DFT results

| compound | space group | functional | mixing energy relative to KBr₃ and KCl₃ in the R3̄m structure [meV per atom] |
|---|---|---|---|
| KBr₂Cl | R3̄m, rhombohedral | PET-OMAD-S (machine-learned potential) | 59.18 |